formula & symmetry & method & modulus of rigidity (G) [GPa] & Young's modulus (Y) [GPa] \\
\hline
Cu₂Ga & R3m, No. 160 & r2SCAN & 68 & 176 \\
C₄Nb₅ & I4/m, No. 87 & r2SCAN & 163 & 404 \\
Al₂BaZn₃ & Pnma, No. 62 & r2SCAN & 29 & 75 \\
Zr2WRe3 & R-3 & r2SCAN & 75 & 205 \\
Mg₂O₇Pa₂ & Fd-3m, No. 227 & r2SCAN & 73 & 191 \\
Cs₂F₃HfO₉Ta₃ & P-43m, No. 215 & r2SCAN & 65 & 162 \\
IrPt₂RbSe₆ & C2/m, No. 12 & r²SCAN+rVV10 & 24 & 63 \\
As₂CaCuY & P6₃mc, No. 186 & r2SCAN & 49 & 119 \\